Crystal; Symmetry; Case; Method; Remark; Result
Ga1 In1 O4 Zn1; P2/m, #10; Ga(Zn)–Va(Zn) pair, cation-ordered structure, total magnetic moment 1 μB for q = +2 and 0 μB for q = +1; DD-r²SCAN + one-dimensional multiphonon theory with HSE06 coupling; "one charge is never the lowest (negative U); from an extrapolated curve; depends on where the coupling is taken; such values missed their lab check badly, and real capture can be far faster"; direct nonradiative multiphonon hole capture cross section at room temperature, initial charge state +1 2.3e-18 cm²
β-Ga₂O₃; C2/m, #12; C(O)–Va(O) pair, on O bonded to 3 Ga at 1.91 Å on average and O bonded to 4 Ga at 2.01 Å on average, magnetization 1 μB per cell at charge +1 and 0 μB per cell at charge 0, not the lowest-energy form at charge +1; DD-r²SCAN + one-dimensional multiphonon theory with HSE06 coupling; "one charge is never the lowest (negative U); other routes probably dominate; depends on where the coupling is taken; such values missed their lab check badly, and real capture can be far faster"; electron capture cross-section σn at room temperature via direct multiphonon emission, defect charge q = +1 before capture 1.9e-17 cm²
bixbyite In2O3; Ia-3; Ag on In's site, on the In site with 6 O neighbours at a mean 2.19 Å, net spin 1 μB at charge +1 and 0 μB at charge 0, in a metastable form at charge +1; DD-r²SCAN + one-dimensional multiphonon theory with HSE06 coupling; "other routes probably dominate; depends on where the coupling is taken; such values missed their lab check badly, and real capture can be far faster"; electron capture cross-section σn at room temperature via direct multiphonon emission, defect charge q = +1 before capture 3.7e-23 cm²
BN; F-43m; C on B's site, net spin 1 μB at charge 0 and 0 μB at charge -1; DD-r²SCAN + one-dimensional multiphonon theory with HSE06 coupling; "one charge is never the lowest (negative U); near or past the s-wave limit, so it only shows fast capture; such values missed their lab check badly, and real capture can be far faster"; electron capture cross-section σn at room temperature via direct multiphonon emission, defect charge q = 0 before capture 2e-13 cm²
4H-SiC; -; N(C)–O(C) pair, C h site and C k site, spin polarization 1 μB at q=0, 0 μB at q=-1, metastable atomic arrangement at q=0; HISS + one-dimensional multiphonon theory with HSE06 coupling; "one charge is never the lowest (negative U); it has rearranged away from the named sites; one vibration describes it poorly; such values missed their lab check badly, and real capture can be far faster"; electron capture cross-section σn at room temperature via direct multiphonon emission, defect charge q = 0 before capture 1e-16 cm²
β-Si₃N₄; -; C(Si)–Ge(Si) pair, net magnetization 0 μB (q = 0), 1 μB (q = -1), metastable geometry for q = 0; HSE06 + one-dimensional multiphonon theory; "from an extrapolated curve; such values missed their lab check badly, and real capture can be far faster"; "electron capture cross-section σn at room temperature via direct multiphonon emission, defect charge q = 0 before capture 2.7e-15 cm²; electron capture cross-section σn at 150 K via direct multiphonon emission, defect charge q = 0 before capture 3.5e-15 cm²; electron capture cross-section σn at 450 K via direct multiphonon emission, defect charge q = 0 before capture 2.5e-15 cm²; electron trapping coefficient at room temperature via direct multiphonon emission, trap charge state 0 prior to capture 3.8e-08 cm³/s; apparent activation energy for thermally activated electron capture, from σn(T) near 300 K, capture at charge 0 -0.01 eV"
diamond-cubic Ge; Fd-3m; Ga on Ge's site next to S on Ge's site, net spin 1 μB at charge 0 and 0 μB at charge -1; DD-r²SCAN + one-dimensional multiphonon theory with HSE06 coupling; "it has rearranged away from the named sites; one vibration describes it poorly; such values missed their lab check badly, and real capture can be far faster"; electron capture cross-section σn at room temperature via direct multiphonon emission, defect charge q = 0 before capture 1.1e-15 cm²
bromellite (BeO); -; Va(O) center, spin-polarized, total moment 0 μB at charge state 0 and 1 μB at charge state -1; DD-r²SCAN + one-dimensional multiphonon theory with HSE06 coupling; "one charge is never the lowest (negative U); the carrier changes its orbital on the way; from an extrapolated curve; such values missed their lab check badly, and real capture can be far faster"; electron capture cross-section σn at room temperature via direct multiphonon emission, defect charge q = 0 before capture 9.6e-17 cm²
zinc-blende GaAs; F-43m; Sb on Ga's site, net spin 0 μB at charge +2 and 1 μB at charge +1; r²SCAN + one-dimensional multiphonon theory with HSE06 coupling; "other routes probably dominate; such values missed their lab check badly, and real capture can be far faster"; direct nonradiative multiphonon hole capture cross section at room temperature, initial charge state +1 2.3e-19 cm²
ordered Hf₀.₅Zr₀.₅O₂; Pc, #7; Fe(Hf) center, spin-polarized, total moment 5 μB at charge state -1 and 4 μB at charge state -2; r²SCAN + one-dimensional multiphonon theory with HSE06 coupling; such values missed their lab check badly, and real capture can be far faster; electron capture cross-section σn at room temperature via direct multiphonon emission, defect charge q = -1 before capture 1.9e-19 cm²
monoclinic HfO₂; -; S(O)–Hᵢ pair, O site with 3 Hf ligands, mean bond length 2.08 Å, net spin moment 0 μB when the charge is +1 and 1 μB when it is 0; r²SCAN + one-dimensional multiphonon theory with HSE06 coupling; "one charge is never the lowest (negative U); from an extrapolated curve; such values missed their lab check badly, and real capture can be far faster"; electron capture cross-section σn at room temperature via direct multiphonon emission, defect charge q = +1 before capture 7.8e-15 cm²
corundum (Al₂O₃); -; Ptᵢ center, net magnetization 0 μB (q = 0), 1 μB (q = -1), metastable geometry for q = 0; DD-r²SCAN + one-dimensional multiphonon theory with HSE06 coupling; "one charge is never the lowest (negative U); one vibration describes it poorly; from an extrapolated curve; near or past the s-wave limit, so it only shows fast capture; such values missed their lab check badly, and real capture can be far faster"; electron capture cross-section σn at room temperature via direct multiphonon emission, defect charge q = 0 before capture 3e-13 cm²
tetragonal SrTiO₃; -; Mn(Ti) center, spin-polarized, total moment 4 μB at charge state -1 and 5 μB at charge state -2; HSE06 + one-dimensional multiphonon theory; "depends on the cell's size; may include a distortion of the host itself; from an extrapolated curve; other routes probably dominate; such values missed their lab check badly, and real capture can be far faster"; "direct nonradiative multiphonon hole capture cross section at room temperature, initial charge state -2 7.7e-20 cm²; direct nonradiative multiphonon hole capture cross section at T = 150 K, initial charge state -2 1.9e-20 cm²; direct nonradiative multiphonon hole capture cross section at T = 450 K, initial charge state -2 3.4e-19 cm²; hole capture coefficient Cp at room temperature by direct multiphonon capture, initial charge state -2 5e-13 cm³/s; Ea(σp) near 300 K, q = -2 before capture 0.08 eV"
diamond cubic Si; -; Al(Si)–Oᵢ pair, spin-polarized, total moment 1 μB at charge state 0 and 0 μB at charge state -1; HISS + one-dimensional multiphonon theory with HSE06 coupling; "one charge is never the lowest (negative U); from an extrapolated curve; other routes probably dominate; such values missed their lab check badly, and real capture can be far faster"; electron capture cross-section σn at room temperature via direct multiphonon emission, defect charge q = 0 before capture 1.1e-19 cm²
anatase TiO₂; -; vanadium-for-titanium substitution, spin-polarized, total moment 0 μB at charge state +1 and 1 μB at charge state 0; r²SCAN + one-dimensional multiphonon theory with HSE06 coupling; "the carrier changes its orbital on the way; from an extrapolated curve; such values missed their lab check badly, and real capture can be far faster"; electron capture cross-section σn at room temperature via direct multiphonon emission, defect charge q = +1 before capture 2.1e-14 cm²
monoclinic ZrO₂; -; Cu(Zr) center, spin-polarized, total moment 1 μB at charge state 0 and 0 μB at charge state -1; HISS + one-dimensional multiphonon theory with HSE06 coupling; "the spin is unsure; a lower electronic state was found; the host also self-traps holes; from an extrapolated curve; near or past the s-wave limit, so it only shows fast capture; such values missed their lab check badly, and real capture can be far faster"; direct nonradiative multiphonon hole capture cross section at room temperature, initial charge state -1 3.6e-14 cm²
wurtzite GaN; -; Fᵢ–Hᵢ pair, net magnetization 1 μB (q = +1), 0 μB (q = 0), metastable geometry for q = 0; HSE06 + one-dimensional multiphonon theory; "the same atoms are lower as another defect; from an extrapolated curve; such values missed their lab check badly, and real capture can be far faster"; "direct nonradiative multiphonon hole capture cross section at room temperature, initial charge state 0 1.7e-22 cm²; direct nonradiative multiphonon hole capture cross section at T = 450 K, initial charge state 0 6.5e-20 cm²; hole capture coefficient Cp at room temperature by direct multiphonon capture, initial charge state 0 1.7e-15 cm³/s; Ea(σp) near 300 K, q = 0 before capture 0.46 eV"
rutile SnO₂; P4₂/mnm, #136; Ti(Sn) center, spin-polarized, total moment 1 μB at charge state +1 and 0 μB at charge state 0; HSE06 + one-dimensional multiphonon theory; "from an extrapolated curve; such values missed their lab check badly, and real capture can be far faster"; "direct nonradiative multiphonon hole capture cross section at room temperature, initial charge state 0 1.7e-16 cm²; direct nonradiative multiphonon hole capture cross section at T = 150 K, initial charge state 0 9.6e-18 cm²; direct nonradiative multiphonon hole capture cross section at T = 450 K, initial charge state 0 6.2e-16 cm²; hole capture coefficient Cp at room temperature by direct multiphonon capture, initial charge state 0 1.7e-09 cm³/s; Ea(σp) near 300 K, q = 0 before capture 0.10 eV"
wurtzite AlN; P63mc; Mg on Al's site next to interstitial H, net spin 0 μB at charge 0 and 1 μB at charge -1, in a metastable form at charge -1; HISS + one-dimensional multiphonon theory with HSE06 coupling; "one charge is never the lowest (negative U); one vibration describes it poorly; such values missed their lab check badly, and real capture can be far faster"; electron capture cross-section σn at room temperature via direct multiphonon emission, defect charge q = 0 before capture 3.4e-18 cm²
diamond (C); -; Be(C)–Hᵢ pair, spin-polarized, total moment 1 μB at charge state 0 and 0 μB at charge state -1; r²SCAN + one-dimensional multiphonon theory with HSE06 coupling; "the carrier changes its orbital on the way; from an extrapolated curve; other routes probably dominate; near or past the s-wave limit, so it only shows fast capture; such values missed their lab check badly, and real capture can be far faster"; direct nonradiative multiphonon hole capture cross section at room temperature, initial charge state -1 6e-14 cm²
rhombohedral LaAlO₃; R3̄c, #167; Mg(Al) center, spin-polarized, total moment 1 μB at charge state 0 and 0 μB at charge state -1; DD-r²SCAN + one-dimensional multiphonon theory with HSE06 coupling; "from an extrapolated curve; other routes probably dominate; such values missed their lab check badly, and real capture can be far faster"; direct nonradiative multiphonon hole capture cross section at room temperature, initial charge state -1 6.5e-15 cm²